Simulation summary

* dissociation of adsorbed Ir(cod)(Cp) into adsorbed Ir(cyclo[CCH2CH2CHCHCH2CH2CH])(Cp) and adsorbed H on Ir(211), cod: 1,5-cyclooctadiene: r2SCAN+rVV10//rev-vdW-DF2 (remark: the same calculation in rev-vdW-DF2 missed its lab check; the barrier may be far too high, as the path may not begin at the reactant's lowest pose) TS energy vs. gas-phase reactant -3.48 eV
* (CH3)3CNH2* → CH3C(CH2)(CH3)NH2* + H*, Ru(0001), 3.1 Me-amd nm⁻² precoverage, 1.59 nm² cell, Me-amd: N,N'-dimethylacetamidinate: RPBE//rev-vdW-DF2 TS energy vs. gas-phase reactant 3.51 eV